When an interstitial He atom in rutile germanium(IV) oxide (lowest-energy state along the hop path) is calculated with DFT-r2SCAN (remark: not checked against measurements), the lowest principal elastic dipole moment at charge 0 (positive sign: defect expands the lattice) is 2.1 eV, the middle principal value of the elastic dipole tensor Pij at q = 0 (positive = expands the crystal) is 2.3 eV and the maximum eigenvalue of the elastic dipole tensor Pij for q = 0 (positive = expansive) is 10.9 eV.

We ran DFT-r2SCAN on an O atom (bonded to 3 Ga; 3.57 Å from the defect) at an O vacancy with one H 2.5 Å away (charge -1; as H on metal; the missing O was bonded to 3 Ga; the metals nearest to the vacant site are Ga at 1.1 Å, Ga at 1.6 Å, Ga at 2.5 Å, Ga at 3.1 Å and Ga at 3.4 Å) in Ga2O3 (amorphous) (remark: not checked against measurements; a learned potential made the glass; metals trap two of the electrons; without the cell's charged background, about 0.2 eV higher per unit of positive charge; with the core hole its sign may differ) and found that its initial-state contribution to the O 1s binding energy shift from the average over O atoms in the defect-free film is 0.10 eV and its initial-state O 1s core-level binding energy shift relative to the same atom in the defect-free structure is 0.10 eV.

When the product complex of the gas-phase abstraction Pt(CH3)2(cod) + O → Pt(CH2)(CH3)(cod) + OH (triplet; cod: 1,5-cyclooctadiene) is calculated with ωB97X-D3(BJ), the S_rel (298 K, 1 bar, separated reactants as zero) is -103.2 J/(mol K), the platinum–oxygen interatomic distance for the additional bond joining the reactants is 2.16 Å, the MBO of the extra Pt–O bond between the two reactants is 0.75, the Hirshfeld charge of the first reactant fragment is 0.40 e and the net spin population on the first reactant fragment is 1.66.

When CF on the (0001) surface of ruthenium precovered with 9.8 oxygen atoms per nm² (surface cell area 1.02 nm²) is calculated with rev-vdW-DF2, the net QTAIM charge on the adsorbate is -0.34 e, the work function shift upon adsorption is -0.06 eV and the maximum harmonic vibrational wavenumber of the adsorbate is 1232 cm-1.

We ran rev-vdW-DF2//r²SCAN+rVV10 on the reaction Si(SiH3)4(g) → Si(SiH3)3* + SiH3* (dissociative adsorption) at two bonded surface atoms (bare Ge and bare Ge) on otherwise H-terminated Ge(110) (1.36 nm² surface cell) (remark: r2SCAN+rVV10 missed its lab check on barriers) and found that its activation energy from the adsorbed state is 1.04 eV, its energy of the transition state above the separated reactants is 0.53 eV, its activation energy of the reverse reaction is 1.95 eV and its ΔE‡_overall, largest rise from any state to a subsequent one is 1.04 eV.

When an I atom (bonded to Si, and to Al of the surface) of intact adsorbed SiH2I2 on clean (10-10)-oriented AlN surface (adsorption density 1.08 nm⁻²) is calculated with PBEsol ΔSCF on r²SCAN+rVV10 geometries (remark: not checked against measurements; at best metastable, as a reacted form is lower), the I 3d5/2 binding energy shift relative to I bonded to Si in gas-phase SiH2I2 is -1.72 eV.

When perovskite (CaTiO3)_8 containing 1 Ca-site Nd and 1 Ti-site Al (single quasi-random supercell, zero stress) is calculated with DFT-PBEsol (remark: not checked against measurements; the perovskite cell's tilts and polarity may come from its cation order), the total energy minus the combined energy of 0.875 CaTiO3 and 0.125 NdAlO3, each in the perovskite structure is 19.8 meV per formula unit.

We ran HSE06 on r²SCAN geometries on an O atom (bonded to 3 In and 1 Zn; 2.60 Å from the defect) at an O vacancy with one H 2.8 Å away (charge -1; as H on metal; the missing O was bonded to 2 In and 1 Zn; the metals nearest to the vacant site are In at 1.8 Å, Zn at 1.9 Å, In at 2.5 Å, Zn at 2.7 Å and In at 3.6 Å) in amorphous oxide of In and Zn in the atomic ratio 5:1 (remark: such values missed their lab check; a learned potential made the glass; it may ionize in a larger cell; metals trap two of the electrons, and in HSE06 such forms are almost never as stable as charge +1) and found that its C_Q(¹⁷O) is -1.26 MHz.

When Pt on Au's site in AuAl2 in Fm-3m (rich limits set by the pure elements or spontaneous vacancies, ignoring other compounds) is calculated with RPBE on r²SCAN geometries (remark: not checked against measurements), the solution energy of Pt under Au-rich conditions, relative to bulk Pt is -1.58 eV and the solution energy of Pt under Al-rich conditions, relative to bulk Pt is -2.83 eV.

When an O atom (bonded to C, and to Hf of the surface; accepting an H bond from O) of intact adsorbed hexafluoroacetylacetone (enol) on amorphous HfO2 with 6.7 F atoms/nm² (adsorption density 0.84 nm⁻²) is calculated with r²SCAN ΔSCF on r²SCAN+rVV10 geometries (remark: not checked against measurements; one small patch, and a learned potential made the glass; the surface is metastable, as it has a lower form; a bond of the surface opens), the O 1s XPS binding-energy shift relative to O bonded to C in gaseous 1,1,1,5,5,5-hexafluoro-2,4-pentanedione is -1.70 eV, the initial-state part of the O 1s shift (relative to O bonded to C in gaseous Hhfac) is -0.55 eV and the O 1s CLS, final-state (screening) term, relative to O bonded to C in gaseous Hhfac is -1.15 eV.

When a complex of an O monovacancy and a substitutional C impurity at the O site in alpha-aluminum(III) oxide (charge -1, C1 symmetry, local vibrational mode: the 2nd highest of 2) is calculated with DFT-r2SCAN (remark: its lab check passed, but had no case like this; may lie within the host's longitudinal optical band), the Δω_harm (¹²C→¹³C at defect C) is -23.2 cm-1.

We ran DFT-r2SCAN on a Ga atom (bonded to 5 O; to 4 O without the defect; 2.19 Å from the defect) at an O vacancy (charge +2; the missing O was bonded to 3 Ga; nearest metals Ga at 2.2 Å, Ga at 2.6 Å, Ga at 2.6 Å, Ga at 3.1 Å and Ga at 3.2 Å) in amorphous oxide of In and Ga in the atomic ratio 1:2 (remark: such values missed their lab check; a learned potential made the glass; includes a lasting rearrangement of the glass; the sign means little, as η is near 1) and found that its ⁷¹Ga quadrupole coupling constant (C_Q) is -19.9 MHz and its quadrupolar asymmetry is 0.98.